Calculated properties

We ran r2SCAN+rVV10+SOC on NaAgYInI6 (space group R3, #146) and found that its formation energy is -1.3 eV/atom. When BaMgAg2Al (space group I-4m2, #119) is calculated with GGA-PBEsol, the volume is 24 Å³/atom. We ran GGA-PBEsol on CdGaSbTe (space group R3m) and found that its volume is 31 Å³/atom. When dialuminum trisulfide (space group C2/m, #12) (-2% biaxial strain in the (001) plane) is calculated with MACE-MPA-0+D3(BJ) (machine-learned potential), the lowest optical phonon at the zone centre (negative if imaginary) is 58.99 cm⁻¹. When ScAl5N6 (space group P31m, #157) is calculated with GGA-PBEsol, the lowest optical phonon at the zone centre (negative if imaginary) is 222.1 cm⁻¹, the mean electronic relative permittivity is 5.040, the mean lattice thermal conductivity at 300 K is 73.55 W/(m K), the lattice thermal conductivity across the c axis at 300 K is 69.88 W/(m K), the lattice thermal conductivity along the c axis at 300 K is 80.90 W/(m K) and the mean lattice thermal conductivity at 300 K with a single isotope of each element is 73.59 W/(m K). When NaCl-type cadmium monosulfide (-1% biaxial strain in the (110) plane) is calculated with HSE, the density is 5.985 g/cm³, the mean distance to the nearest neighbour is 2.699 Å, the shortest distance from S to its first shell of neighbours is 2.699 Å, the longest distance from S to its first shell of neighbours is 2.725 Å and the strain normal to the (110) plane is 0.883 %. Experimentally, unstrained CdS (P63mc) has a density of 4.9 g/cm³. When Cu2HOCl (space group P4mm, #99) is calculated with r2SCAN+D3(BJ), the formation energy is -0.5 eV/atom. We ran r2SCAN+D3(BJ)-ATM on BaHfSiO5 (space group C2/c, #15) and found that its hole mass (harmonic mean over directions) is 1.527 m_e. We ran r²SCAN on Ag2PbSnCl6 (space group R3, #146) and found that its static dielectric constant is 19. We ran r²SCAN on CuSnAsTe (space group R3m, #160) and found that its volume is 27 Å³/atom. When Cs2ThAu2Se4 (space group C2/m, #12) is calculated with HSE (remark: doubtful), the hole mass (harmonic mean over directions) is 0.594 m_e. When Pt5Ag (space group Cmmm, #65) is calculated with GGA-PBEsol, the bulk modulus is 255 GPa. We ran GGA-PBEsol on ScInSe2 (space group P63/mmc, #194) (on the lattice of ScInS2) and found that its calculated band gap is 0.0 eV. When W2NiAl3 (space group R-3m, #166) (-1.5% uniaxial strain along [0001]) is calculated with LAK, the calculated band gap is 0.0 eV. When La3CuSnSe7 (space group P63, #173) (+1.2% biaxial strain in the (0001) plane) is calculated with HISS, the calculated band gap is 2.6 eV. We ran DFT-LDA on TiPtS3Te (space group P3m1) and found that its volume is 19 Å³/atom. We ran r²SCAN on NbNi2Zn3 (space group P4/mmm, #123) and found that its lattice constant a is 2.845 Å, its lattice constant c is 9.627 Å, its density is 8.659 g/cm³ and its mean distance to the nearest neighbour is 2.524 Å. When GeSiC2 (space group P-4m2) (at 10 GPa) is calculated with GGA-PBEsol, the volume is 11 Å³/atom. We ran PET-OMat-S (machine-learned potential) on B2 ScZn (space group Pm-3m) and found that its highest zone-centre vibration of the computed cell is 205.4 cm⁻¹. When ordered In0.5Ga0.5YN2 (space group R3m, #160) is calculated with GGA-PBEsol, the calculated smallest direct gap is 0.815 eV. We ran r²SCAN on V6Mo3MnCr2 (space group Cmmm, #65) and found that its longitudinal speed of sound in a polycrystal is 6.506 km/s, its transverse speed of sound in a polycrystal is 3.036 km/s and its elastic Debye temperature is 430.9 K. We ran WC on MgCdHg3Se5 (space group R3m) (remark: doubtful: it includes the strain energy of another functional's geometry) and found that its formation energy is -0.5 eV/atom. When Ca2GaSi3 (space group Pmm2, #25) is calculated with rev-vdW-DF2, the density of states within about 0.2 eV of the Fermi level is 0.416 states/eV per atom. When Cs2NbF4 (space group I4/mmm, #139) is calculated with PET-OMat-S (machine-learned potential), the volume is 22 Å³/atom.